Calculated properties

Compound; Symmetry; Functional; Bandgap (r2SCAN, SOC included) [eV]
ScH2Br; R-3m; r²SCAN + SOC; 0.43
Ti4OS8Cl6; C2/c; r²SCAN + SOC; 1.78